First-principles data

compound; symmetry; theory; D(E) averaged from about 0.2 eV below to about 0.2 eV above EF [states/eV per atom]
In2 N1 P1; R3m; PBE; 0.123